rev-vdW-DF2 on r2SCAN+rVV10 geometries gives the reaction Si-O + HF → Si-F + H-O of one molecule with one Si-O bond in Zn2SiO4 in the amorphous state (at one typical 1.63 Å bond of the attacked SiO4 unit, leaving O shared by 1 Si and 2 Zn, its other bonds at 122° and 129° to this one) (remark: barely checked against measurements; a learned potential made the glass; other bonds change too; probably about 0.2 eV too low, to judge by coupled cluster on molecules; the search is unsure in glasses with a metal; the molecule is no longer intact at the start; a higher saddle may lie on the way) a reaction barrier measured from the molecule's most stable state beside the bond of 0.08 eV.
r²SCAN predicts that V_O in a-In-Ga-O (In:Ga = 1:2) (model 3 (180 atoms/cell)) (remark: a learned potential made the glass; not checked against measurements; the RPA puts such levels lower in energy) has a (+2/0) charge transition level below the conduction band minimum, between the most stable site of each charge state of -0.34 eV.
rev-vdW-DF2 gives the reaction Mo((CH3)3CN)(N(CH3)2)* → Mo(N(CH3)2)* + (CH3)3CN* on Mo/N-terminated β-Mo2N(001) (remark: a much lower path may exist; an earlier saddle may be higher) a dTS(Mo-C), breaking bond of 2.99 Å, a magnitude of the imaginary vibrational wavenumber at the saddle point, slab kept rigid of 72 cm-1, a net Bader charge of the adsorbate at the transition state of -0.81 e and a zero-point energy correction to the forward activation energy of -0.07 eV.
transition-state theory on rev-vdW-DF2//r2SCAN+rVV10 gives the reaction Ge-H* + PCl3 → Ge-Cl* + PHCl2 on Si0.5Ge0.5(100)-(2×1), with one H on each dimer atom (1.22 nm² cell, gas at 10 Pa) (remark: this method missed its lab check on sticking probabilities; a lower path may exist; one random arrangement of the alloy) an Arrhenius parameter Ea for the rate constant from the adsorbed state at 250 °C of 1.06 eV, a log10[k(250 °C)/s⁻¹] for the adsorbed precursor state reacting of 1.8, a base-10 logarithm of the reverse rate coefficient in s⁻¹ at 250 °C of -1.4 and a base-10 logarithm of the reactive sticking coefficient, 250 °C of -12.0.
HSE06 ΔSCF on r2SCAN+rVV10 geometries gives a surface Al atom (bonded to 3 O, and to Cl of the adsorbate; 0.3 Å above the adsorbate-free surface's top heavy atom) beside intact adsorbed SiMe3Cl on bare α-Al2O3(0001) (coverage 0.73 per nm²) (remark: its lab check passed, but had no case like this; at best metastable, as a reacted form is lower) an aluminum 2p3/2 core-electron binding energy shift (ΔCEBE) from the same level in the substrate of 0.03 eV.
HSE06-D3(BJ)//r2SCAN+rVV10 gives the reaction NH3(g) → NH2* + H* (dissociative adsorption) at two neighbouring top atoms (bare Si and bare Si) on Si(111) with H termination away from the reaction site (A = 1.15 nm² per surface cell) (remark: r2SCAN+rVV10 missed its lab check on barriers) an activation barrier relative to the adsorbed state of 0.55 eV, an apparent barrier referenced to separated reactants of -0.91 eV and a ΔE‡_rev of 1.58 eV.
r2SCAN+rVV10//rev-vdW-DF2 predicts that CH3CH(CH3)N* → CH3C(CH3)N* + H* on Cu(111) (remark: not checked against measurements) has a ΔEr (each adsorbed species calculated separately) of -0.13 eV.
HSE06 gives interstitial O in amorphous InGaZnO4 of low density (5.24 g/cm³) (at a site where it rests at charge 0 as a peroxide ion, with O bonded to Ga at 1.89 Å, Zn at 2.11 Å, and O bonded to Ga at 1.93 Å, Zn at 2.18 Å, Fermi level at the conduction band minimum, against ½O2) (remark: a learned potential made the glass; not checked against measurements, and a related check on crystals missed; one site in one model) an E_form, charge state 0 of 0.74 eV and an E_form, charge state -2 of -1.44 eV.
rev-vdW-DF2 gives CH2CCH* → CHCCH* + H* on Mo(110) a dTS(C-H), breaking bond of 1.44 Å, a magnitude of the imaginary vibrational wavenumber at the saddle point, slab kept rigid of 908 cm-1, a net Bader charge of the adsorbate at the transition state of -1.65 e and a zero-point energy correction to the forward activation energy of -0.17 eV.
r²SCAN predicts that the P21/c monoclinic phase of Hf0.5Zr0.5O2 with Gd dopants at 12.5% of cation sites and charge-neutralizing O vacancies at 3.12% of sites (film constrained in plane to the (001) net of the polar phase, biaxially strained by +2%, own lowest-energy orientation, alloy modeled by one Hf14Zr14Gd4O62 SQS) (remark: not checked against measurements) has a pseudocubic lattice parameter, shortest axis of 5.191 Å, an intermediate axis length of the pseudocubic unit cell of 5.200 Å and a largest of the three pseudocubic cell lengths of 5.391 Å.
HSE06 on r2SCAN geometries gives a Ga atom (neighbours O at 1.86, 1.90 and 1.91 Å; H at 1.59 Å; nearest metal Zn at 2.90 Å; 1.59 Å from the defect) at an O vacancy holding two H (charge +2; as one H on metal and a hydroxyl; the missing O was bonded to 1 Ga and 3 Zn; nearest metals Ga at 1.8 Å, Zn at 2.1 Å, Zn at 2.3 Å, Zn at 2.8 Å and Zn at 3.3 Å) in In-Ga-Zn oxide (amorphous, 1:3:6 metal atomic ratio) (remark: such values missed their lab check; a learned potential made the glass; the structure isn't a minimum in HSE06) a ⁷¹Ga C_Q of -11.4 MHz and a quadrupolar asymmetry of 0.40.
r2SCAN+rVV10 predicts that tBuCOOH adsorbed on bare TiN(100) (molecularly adsorbed at 0.86 per nm²) (remark: at best metastable, as a reacted form is lower in r2SCAN+rVV10) has a Bader net charge on the adsorbed molecule or its fragments of -0.44 e and an adsorption-induced work function change of -0.02 eV.
PBE0-D3(BJ)//ωB97X-D3(BJ) gives the gas-phase ligand exchange SiH3N(CH3)2 + AlH(CH3)2 → SiH4 + Al(N(CH3)2)(CH3)2 (remark: not checked against measurements) an enthalpy of reaction at 298 K of -51.9 kJ/mol.
r2SCAN+rVV10 gives the reaction O-SiMe2(NMe2)* → O-SiHMe2* + MeN=CH2 (β-hydride elimination; following O-H* + SiMe2(NMe2)2 → O-SiMe2(NMe2)* + HNMe2; the grafted Si is bonded to one O of the surface) on silanol-terminated SiO2(101) in the α-cristobalite structure, αOH = 4.9 OH/nm² (single silanols only) (A = 1.63 nm² per surface cell) a zero-point energy correction to the activation energy of -0.17 eV and a zero-point correction to ΔE_rxn, to the separated products of -0.20 eV.
B2GP-PLYP-D3(BJ)//ωB97X-D3(BJ) predicts that SbH2⁺ formation from gas-phase SbH2I (e⁻ + SbH2I → SbH2⁺ + I + 2e⁻) (remark: not checked against measurements) has a thermochemical threshold at 0 K of 10.72 eV.
r2SCAN-D4//ωB97X-D3(BJ) predicts that gaseous WMe5⁻ (triplet, anion of: pentamethyltungsten) (remark: the singlet is spin-contaminated, so the true gap is probably about twice this) has a triplet-to-singlet electronic energy change of 0.38 eV.
r2SCAN on r2SCAN+rVV10 geometries gives a surface Ru atom (bonded to 9 Ru, and to Cl of the adsorbate; level with the adsorbate-free surface's top heavy atom; one of 3 alike) beside reacted SiCl2 (split into ClSi (on Ru) and Cl (on Ru)) on bare Ru(0001) (coverage 0.99 per nm²) (remark: other products may be lower) a Bader atomic charge q(Ru) in the electronic ground state of 0.08 e and an atoms-in-molecules (AIM) charge on Ru with the core vacancy present and its charge counted of -0.20 e.
HSE06 gives missing O atom with F added, near the boundary of amorphous Al2O3 on amorphous In3GaZn2O8 (within non-crystalline Al2O3, 0.4 Å from interface no. 1) (remark: one site in one model; not checked against measurements) an energy released on binding a free F atom, with the defect in charge state +1 both before and after of 7.38 eV.
RPBE//rev-vdW-DF2 gives the reaction Cu(Cp)* + H* → Cu* + CpH* on Al-terminated θ-CuAl2(001) (remark: the saddle is only one stage's, and another may be higher; DFT didn't follow the whole path) an activation energy relative to the separately adsorbed reactants of 1.08 eV.
r2SCAN ΔSCF predicts that P on Si's site next to interstitial F in 4H-SiC (P63mc) (4H polytype, charge 0, on the Si site with 4 C at 1.88 to 1.89 Å, atom: P with 4 C at 1.82 to 1.85 Å, part of the defect) (remark: such values missed their lab check, which had only other elements) has a P 2p binding energy minus that of phosphorus substituting for silicon in charge state +1 of -0.44 eV, an initial-state term of ΔEB(P 2p) (reference: P on the Si site, defect charge +1) of -0.40 eV and a final-state contribution to the P 2p core-level shift relative to P on the Si site in charge state +1 of -0.04 eV.
HSE06-D3(BJ)//r2SCAN+rVV10 gives the reaction N-H* + MoCl5 → N-MoCl4* + HCl on amorphous Si3N4 with 4.3 F and 4.3 NH per nm² (1.16 nm² cell) (remark: r2SCAN+rVV10 missed its lab check on barriers; its edge-sharing tetrahedra may be unusually reactive; one patch of a glass that a learned potential made; the slab has a lower form) an activation energy from the adsorbed state of 0.91 eV and a transition-state energy referenced to the reactants at infinite separation of -0.25 eV.
CCSD(T)//ωB97X-D3(BJ) predicts that the gas-phase ion-pair formation e⁻ + TaCl(OEt) → Ta(OEt)⁺ + Cl⁻ + e⁻ (remark: not checked against measurements; a ground state's spin is unsure) has a thermochemical threshold at 0 K of 8.34 eV.
r²SCAN predicts that the Ir/TiN/Ir trilayer of fcc Ir(111) and N-terminated rock-salt TiN(111), 15 atomic planes thick (layers given from bottom to top, coincidence supercell of 16:13:16 surface cells, strain ≤ 0.5%, close-packed directions rotated by 14° then 14° from one crystal to the next, leads in twin orientation) (remark: an idealized interface; a lower structure may exist) has a Bader charge per area on the lower Ir (positive = electron loss) of 3.3 e/nm², an electrons lost per unit area by the TiN (Bader analysis, negative if gained) of -6.4 e/nm² and an areal Bader charge density of the top Ir of 3.1 e/nm².
PBE0-D3(BJ) on r2SCAN+rVV10 geometries gives the reaction Si-OH + HCl → Si-Cl + H2O of one molecule with one Si-OH bond in a-SiO2 (1 OH per 6 Si, Si36O75H6 supercell) (breaking one 1.62 Å bond picked to give a low-energy product, where the target Si has 4 bonds to O and the outgoing O has 1 to H and 1 to Si, meeting at 124°) (remark: barely checked against measurements; the glass is a bond-switching model; probably about 0.2 eV too low, to judge by coupled cluster on molecules) an E(TS) − E(free molecule) − E(empty glass) of 0.85 eV and a reaction barrier measured from the molecule's most stable state beside the bond of 1.09 eV.
r2SCAN with HSE06 band edges predicts that Bi on As's site in zinc-blende AlAs (F-43m) (with the pure elements as reservoirs) (remark: not checked against measurements) has a defect formation energy E^f for a mid-gap Fermi level of 1.79 eV and a q minimizing the formation energy E_f(q) at EF = Eg/2 above the VBM of 0.00 e.
harmonic transition-state theory on rev-vdW-DF2 predicts that CH3N(C)CH2CN(CH3)CH3* → CH3N(C)CH2CN(CH2)CH3* + H* on Ni(111) (remark: this method missed its lab check on barriers) has a log10 k_fwd (s⁻¹) at 200 °C of 6.3, a log10 k_fwd (s⁻¹) at 300 °C of 7.6, a log10 k_fwd (s⁻¹) at 400 °C of 8.5 and a log10 kb (s⁻¹ per site, unit coverages) at 300 °C of 5.8.
rev-vdW-DF2 predicts that the reaction CCN* → CN* + C* on Al/Sc-terminated Al3Sc(111) (remark: not checked against measurements; an adsorbed atom has sunk below the surface; the surface itself rearranges) has a ΔEr (each adsorbed species calculated separately) of -0.10 eV.
ωB97M-V//r2SCAN+rVV10 predicts that the reaction N-AlMe2* + NH3 + NH3 → N-AlMe(NH2)* + CH4 + NH3 (co-reactant's ligand exchange; following N-H* + AlMe3 → N-AlMe2* + CH4; the grafted Al is bonded to one N and one NH2 of the surface) on AlN(10-10) surface with every top-layer Al capped by one NH2 and every top-layer N capped by one H (A = 0.93 nm² per surface cell) (remark: r2SCAN+rVV10 missed its lab check on barriers; a higher saddle may lie on the way) has an activation barrier relative to the adsorbed state of 2.26 eV, an apparent barrier referenced to separated reactants of 1.49 eV and an activation energy of the reverse reaction starting from the adsorbed products of 2.73 eV.
harmonic transition-state theory on rev-vdW-DF2 gives the surface dissociation step CoH(PF2)(PF3)* + * → Co(PF2)(PF3)* + H* on Al/Co-terminated CoAl(110) (remark: this method missed its lab check on barriers) a log10 k_fwd (s⁻¹) at 200 °C of 12.3, a log10 k_fwd (s⁻¹) at 300 °C of 12.5, a log10 k_fwd (s⁻¹) at 400 °C of 12.7 and a log10 kb (s⁻¹ per site, unit coverages) at 300 °C of 12.1.
HSE06 gives H_i-N_i in monoclinic HfO2 (P2_1/c, no. 14) (ground-state configuration in each charge state) (remark: the pair may not be bound; not checked against measurements) a (3+/2+) defect level above the top of the valence band of 1.85 eV, a pressure coefficient of the energy separation from the VBM up to the (+3/+2) level of -16 meV/GPa and a pressure coefficient of the energy separation from the (+3/+2) level up to the CBM of 16 meV/GPa.
r2SCAN + Landauer transport gives the Cu(111)/PtSi(010) interface (fcc/MnP structure) (stack given from the bottom upwards, 24:4 matched surface cells, coherency strain up to 1.2%, azimuthal misorientation 8° between successive crystals' close-packed rows) (remark: this method missed its lab check on sharp joins of pure metals; an idealized interface) a specific resistance of 1.20 fΩ m², an average electron reflection coefficient, incident from the bottom Cu of 68.4 %, a mean electron reflection probability, upper PtSi side of 16.6 % and a ballistic Landauer conductance per unit area of 0.3529 ×10¹⁵ S/m².
HSE06 predicts that a Pt_i center in h-BN (remark: a lower state may be missing; this method missed its lab check) has a lowest charge state that is stable of -2 e.